Simulation summary

r²SCAN gives Bi$_2$ThSbO$_4$F$_5$ [P2$_1$/m] a computed electronic band gap of 3.57 eV.